{"formula": "elementary step SiH(CH3)3* → Si(CH3)3* + H* on Cl-covered Ir(111) with 7.8 preadsorbed Cl atoms per nm²", "case": "simulation cell of 1.03 nm² in the surface plane", "xc": "harmonic transition-state theory on optB88-vdW//rev-vdW-DF2", "remark": "the same calculation in rev-vdW-DF2 missed its lab check on clean surfaces' barriers; the search may have missed a lower arrangement of the layer; may be too fast, as any rise to the separated fragments isn't counted", "lg(k_fwd/s⁻¹) at 200 °C": 6.0, "lg(k_fwd/s⁻¹) at 300 °C": 6.7, "lg(k_fwd/s⁻¹) at 400 °C": 7.2}
{"formula": "monoclinic hafnium(IV) oxide", "case": "complex formed by interstitial F and Hf-site Nb, charge -1, spin 1/2, about C1 symmetry, nucleus: O with 2 Hf at 2.04 to 2.05 Å and 1 Nb at 2.09 Å, 2.09 Å from the atom with the most spin", "xc": "DD-PBE0 on HSE06 geometries", "isotropic hyperfine interaction with the oxygen-17 nucleus [MHz]": 1.16, "A_dip(¹⁷O) (A∥ = A_iso + 2A_dip) [MHz]": -3.85, "spin density integrated over the atom's Voronoi cell [electrons]": 0.031}
{"formula": "SiO2(101) (α-cristobalite, 4.9 single silanols/nm²)", "case": "band of the rock of CH3 bonded to C (mixed with the Hf-O stretch of O bonded to C and Hf; the 3rd highest in wavenumber of 3 such; one mode per cell) at the reacting site after the step O-HfCl3* + iPrOH → O-HfCl2(OiPr)* + HCl (earlier: HfCl4 binds at O-H and loses Cl as HCl), lateral cell size 1.6 nm²", "xc": "r2SCAN+rVV10", "remark": "not checked against measurements; the product may have lower forms", "IR intensity per cell from the dynamic dipole normal to the surface [km/mol]": 5.5}
{"formula": "a-InGaZnO4 with 6.9 surface OH sites per nm²", "case": "band of the Ga-O stretch of O bonded to two Ga and two Zn (one mode per cell) at the reacting site before the step O-H* + O-ZnEt* → (O)2Zn* + C2H6 (earlier: ZnEt2 binds at O-H and loses Et as C2H6), lateral cell size 1.2 nm²", "xc": "r2SCAN+rVV10", "remark": "not checked against measurements; one small patch, and a learned potential made the glass; less sure, as it couples to atoms that were held", "IR intensity per cell from the dynamic dipole normal to the surface [km/mol]": 17}
{"formula": "germanium (Ge)", "case": "complex formed by a Si substitutional and a N substitutional, at the measured lattice, charge 0, spin 1/2, about Cs symmetry, nucleus: Ge with 4 Ge at 2.45 Å, 6.17 Å from the atom with the most spin, mean of 2 alike", "xc": "PBEsol on HSE06 geometries", "remark": "the isotropic part lacks core polarization", "⁷³Ge Fermi contact hyperfine interaction [MHz]": -7.83, "⁷³Ge anisotropic hf coupling A_aniso (A∥ = A_iso + 2A_aniso) [MHz]": -0.86}
{"formula": "diffusion of the pair of substitutional S and a vacancy on Si sites along the Σ5 (210)[001] symmetric tilt grain boundary in fluorite NiSi2", "xc": "r²SCAN", "remark": "not checked against measurements", "migration energy barrier in the [001] direction [eV]": 1.69, "migration energy barrier in the [1-20] direction [eV]": 1.69, "excess migration barrier over bulk for the easiest direction [eV]": 0.13, "migration barrier in the easiest direction minus the bulk's, plus the segregation energy [eV]": -0.86}
{"formula": "hydroxylated alpha-Al2O3 (0001) carrying 15.3 × 10¹⁴ bridging OH/cm²", "case": "band of the symmetric Si-C stretch of CH3 bonded to Si (one mode per cell) at the reacting site before the step O-SiMe3* + Al2Me6 → O-Al2Me5* + SiMe4 (earlier: SiMe3(NMe2) binds at O-H and loses NMe2 as HNMe2), lateral cell size 1.4 nm²", "xc": "r2SCAN+rVV10", "remark": "not checked against measurements", "IR intensity per cell from the dynamic dipole normal to the surface [km/mol]": 10}
{"formula": "the reaction Ru(cymene)(tmm)* → Ru(CH2C(CH)CH2)(cymene)* + H* on Ru(0001) precovered with 7.5 O per nm²", "case": "1.59 nm² cell, cymene: p-cymene, tmm: trimethylenemethane", "xc": "harmonic transition-state theory on r2SCAN+rVV10//rev-vdW-DF2", "remark": "the same calculation in rev-vdW-DF2 missed its lab check on clean surfaces' barriers; any barrier to entering the layer is left out; may be too fast, as any rise to the separated fragments isn't counted", "common logarithm of the reaction probability per surface collision from the gas phase at 300 °C, layer blocking not included": 0.0}
{"formula": "mono-F diamond(100)-(2×1), one F per dimer atom", "case": "etch step F(g) → F (on the site's own C), with the surface's C-C parted (the first reaction of F• near the C-C back bond of (*C)2(*CF)CF), lateral cell area of 1.01 nm²", "xc": "HSE06-D3(BJ)//r2SCAN+rVV10 with a CCSD(T) cluster correction", "remark": "not checked against measurements", "ΔE_ads before reaction (negative if bound) [eV]": 0.02, "energy change from the separated reactants to the product [eV]": 1.63}
{"formula": "a-Si:H (10% H, H12Si108 cell)", "case": "reaction Si-H + HBr → Si-Br + H2 of one molecule with one Si-H bond, at one 1.49 Å bond picked for a low transition state, with the attacked Si bonded to H at 1.49, Si at 2.37, Si at 2.42 and Si at 2.48 Å, and the leaving H to 1 Si, at the transition state", "xc": "r2SCAN+rVV10", "remark": "a learned potential made the glass; other bonds change too; the highest of 3 saddles; a higher saddle may lie on the way; the gap nearly closes, so one determinant may be unreliable", "imaginary frequency (rest of the glass fixed) [cm-1]": 70, "Si(attacked)–H(leaving) distance [Å]": 3.21, "Si–Br distance (attacked atom to the molecule's Br) [Å]": 3.09, "separation between the incoming molecule's Br and the transferred H [Å]": 3.19, "H(leaving)–H(transferred) distance [Å]": 0.75}
{"formula": "fluorine-passivated Si(100)-2×1 surface with one fluorine atom on each dimer atom", "case": "etch step (*Si)SnF3 → *SiF + SnF2(g) (SnF2 leaving; once the site has reacted with 2 F2; Sn in place of the reacting Si atom), periodic slab with a lateral area of 1.18 nm²", "xc": "r2SCAN+rVV10", "remark": "may include the relief of strain in an etched pit", "Δμ⊥ per cell (outward positive, post-step minus pre-step surface, any gas product gone) [e Å]": 0.21}
{"formula": "bare β-Ga2O3(010)", "case": "ordered monolayer of the alcohol C12H26O (R-OH → RO* + H*, R = dodecyl, H* on a surface anion)", "xc": "optB88-vdW on rev-vdW-DF2 geometries", "remark": "not checked against measurements; the uncoated surface has a lower, rebuilt form; a small difference, which magnifies errors; at one density or more, includes a rearrangement of the surface", "differential reaction energy per molecule from 1.46 to 2.91 molecules/nm² (negative = favorable) [eV]": -2.8}
{"formula": "reaction SiH3CH3* → CH3* + SiH3* on Si-terminated PtSi(011) (axes b < a < c) precovered with 5.1 F per nm²", "case": "simulation cell of 1.58 nm² in the surface plane", "xc": "r2SCAN+rVV10//rev-vdW-DF2", "remark": "the same calculation in rev-vdW-DF2 missed its lab check on clean surfaces' barriers", "energy of the activated complex relative to the reactant in the gas phase [eV]": 1.79}
{"formula": "α-germanium(II) selenide", "sg": "Pnma, No. 62", "case": "Ge-site vanadium", "xc": "HSE06", "closest vanadium–selenium distance, charge state 0 [Å]": 2.58, "displacement of V from the lattice site in charge state 0 [Å]": 0.78}
{"formula": "amorphous In-Ga-Zn oxide (In:Ga:Zn = 1:2:1)", "case": "O atom (neighbours Ga at 1.89 Å (which has 4 O), In at 2.23 Å (4 O), In at 2.26 Å (5 O), In at 2.46 Å (5 O); 3.45 Å from the defect) at an O vacancy holding one H (charge 0; as H on metal; the missing O was bonded to 2 In and 1 Ga; nearest metals Ga at 2.0 Å, In at 2.1 Å, In at 2.2 Å, In at 3.2 Å and Zn at 3.3 Å)", "xc": "r²SCAN", "remark": "not checked against measurements; a learned potential made the glass; it may ionize in a larger cell; this form is never the stable one in HSE06", "¹⁷O Fermi contact term [MHz]": -178, "oxygen-17 principal hyperfine parameter A of smallest magnitude [MHz]": -162, "¹⁷O HFC tensor principal value of intermediate magnitude [MHz]": -163, "largest-magnitude principal value of the ¹⁷O hyperfine tensor [MHz]": -210}
{"formula": "reaction AlH3(N(CH3)3)* → AlH2(N(CH3)3)* + H* on Al-terminated Al3Ti(110) precovered with 6.4 I per nm²", "case": "simulation cell of 1.4 nm² in the surface plane", "xc": "optB88-vdW//rev-vdW-DF2", "remark": "the same calculation in rev-vdW-DF2 missed its lab check on clean surfaces' barriers; the layer has a lower arrangement that the search missed; it binds differently on the clean surface", "ETS(covered) − ETS(clean), both relative to the gas phase [eV]": 0.22}
{"formula": "NbSi2", "sg": "P6222", "case": "Ir migration by the vacancy mechanism, on Si's site, paired with a vacancy of Si", "xc": "r²SCAN", "Bader charge of Ir in the lowest-energy configuration [e]": -1.25, "local magnetic moment on Ir in the most stable configuration [Bohr magnetons]": 0, "defect relaxation volume in the ground state [Å^3]": 0.0, "shortest Ir-Si distance in the lowest-energy state [Å]": 2.51, "shortest Ir-Nb distance in the lowest-energy state [Å]": 2.59}
{"formula": "a-InGaZnO (In:Ga:Zn = 2:1:3)", "case": "Zn atom (bonded to 4 O; 3.77 Å from the defect) at interstitial H (charge -1; as H on metal; nearest metals Zn at 1.7 Å, Zn at 1.8 Å, Zn at 1.9 Å, Ga at 3.5 Å and In at 3.5 Å)", "xc": "r²SCAN", "remark": "such values missed their lab check; a learned potential made the glass; usually not the lowest form at this charge; includes a lasting rearrangement of the glass", "electric quadrupole interaction constant C_Q(⁶⁷Zn) [MHz]": -26.0, "η (EFG)": 0.65}
{"formula": "aluminium nitride (AlN)", "case": "complex formed by Al-site Hf and Al-site Ge, lowest-energy configuration for each charge state", "xc": "HSE06", "remark": "not checked against measurements", "minimum principal component of the elastic dipole tensor for q = 0 (positive = expansive) [eV]": 11.1, "median of the three elastic dipole tensor eigenvalues for the defect with charge 0 (positive when the crystal tends to expand) [eV]": 19.1, "largest principal value of the elastic dipole tensor in charge state 0 (positive for lattice expansion) [eV]": 26.9}
{"formula": "the reactant complex of the gas-phase protolysis Ti(NH2)F3 + NH3 → Ti(NH2)2F2 + HF", "case": "singlet", "xc": "PBE0-D3(BJ)//ωB97X-D3(BJ)", "remark": "not checked against measurements", "ΔH_298 with respect to the isolated reactants [kJ/mol]": -60.7}
{"formula": "bare MgO(100)", "case": "surface Mg atom (bonded to 5 O, and to Cl of the adsorbate; level with the adsorbate-free surface's top heavy atom) beside the adsorbed product of the step Si2Cl6 → SiCl3* + SiCl3* (SiCl3 = trichlorosilyl), coverage 0.71 per nm²", "xc": "r2SCAN ΔSCF on r2SCAN+rVV10 geometries", "remark": "its lab check passed, but had no case like this; the product may have lower forms", "EB(Mg 2p3/2) − EB(substrate Mg 2p3/2) [eV]": 0.92, "Mg 2p3/2 XPS shift due to initial-state effects, measured from the substrate's own peak [eV]": 0.80, "Mg 2p3/2 XPS shift due to final-state effects, measured from the substrate's own peak [eV]": 0.12}
{"formula": "SiC", "sg": "F-43m", "case": "B on C's site at the Si core of the 90° Shockley partial, Burgers vector 1/6⟨112⟩, line along ⟨110⟩, glide plane (111), core structure: glide set, with the double-period reconstruction, one defect per 12.3 Å of line", "xc": "dielectric-dependent r2SCAN hybrid on r2SCAN geometries", "remark": "the same calculation in r2SCAN missed its lab check in Si", "dislocation binding energy with the Fermi level at the middle of the band gap, positive if attractive, defect charge -1 in the bulk and +1 at the dislocation core [eV]": 1.67}
{"formula": "amorphous In-Ga mixed oxide with a molar In-to-Ga ratio of 1:5", "case": "Ga atom (bonded to 5 O; 2.80 Å from the defect) at interstitial H (charge -1; as H on metal; nearest metals Ga at 1.5 Å, Ga at 2.7 Å, Ga at 2.8 Å, Ga at 2.9 Å and Ga at 3.1 Å)", "xc": "r²SCAN", "remark": "such values missed their lab check; a learned potential made the glass; usually not the lowest form at this charge; the sign means little, as η is near 1", "⁷¹Ga quadrupole coupling constant (C_Q) [MHz]": -25.0, "η (EFG)": 0.91}